Simulation summary

We ran GLLB-SC on Ge1 Hf1 O8 Si2 (space group No. 156) (under 4.5 GPa pressure) and found that its hole effective mass (harmonic mean over directions) is 1.954 mₑ.
When Li2AuAl3O6 (space group C2/m) is calculated with SevenNet-l3i5 (machine-learned potential), the average volume per atom is 10.5 Å^3/atom.
When a freestanding sheet of ordered Hf0.5Zr0.5SnTe4 (+0.75% in-plane biaxial strain) is calculated with PET-OMat-S (machine-learned potential), the strain energy is 0.764 meV/atom and the average in-plane stress σ_2D (+ tensile, − compressive) is 0.334 N/m.
As measured, Al2 S3 (α, P61) has a band gap of 4.1 eV (300 K). When Al2 S3 (space group No. 9) is calculated with PBE0@PBE, the theoretical smallest direct gap is 4.772 eV.
When zinc-blende CdS ((110) biaxial strain, ε_∥ = -1.5%, ε_⊥ = 0) is calculated with PBEsol, the ⟨d_NN⟩ is 2.500 Å, the minimum first-shell distance around Cd is 2.500 Å and the maximum first-shell bond length around cadmium is 2.501 Å.
We ran PBEsol on ordered Hf0.8Zr0.2N (space group No. 71) ((001)-plane biaxial strain: +1.5%) and found that its density of states within about 0.2 eV of the Fermi energy is 0.290 states/eV per atom, its strain energy is 8.000 meV/atom and its direction-averaged in-plane stress σ_ip (positive for tension) is 7.669 GPa.
We ran MS2 on Zr3Si5C8 (space group P-4) (+1% biaxial strain in the (100) plane) and found that its average volume per atom is 12.5 Å^3/atom.
We ran PET-MAD-S 1.6 (machine-learned potential) on C4 Nb1 Ta2 Ti1 (space group No. 12) and found that its G_VRH is 165.7 GPa, its VRH Young's modulus is 405.8 GPa, its VRH Poisson's ratio is 0.224, its longitudinal sound speed in the polycrystalline material is 6.670 km s⁻¹, its speed of sound (shear waves, polycrystal) is 3.976 km s⁻¹ and its θ_D from elastic constants is 590.9 K.
When HfMoN2 (space group Pmmn) (on the lattice of HfZrN2) is calculated with PBEsol, the ⟨d_NN⟩ is 2.233 Å and the average nearest-neighbor distance at the 6-coordinate Mo site is 2.228 Å.
We ran PBEsol on AlTaO4 (space group P-4m2) and found that its formation energy per atom is -2.84 eV atom⁻¹.
We ran PET-OMat-S (machine-learned potential) on elpasolite Cs2LiLaCl6 (under 2 GPa pressure) (remark: without LO-TO splitting) and found that its maximum zone-center phonon frequency (no LO-TO splitting) is 289 cm⁻¹.
We ran PET-OMat-S (machine-learned potential) on Cl2 Na2 Ni3 P2 (space group No. 15) and found that its average volume per atom is 18.4 Å^3/atom.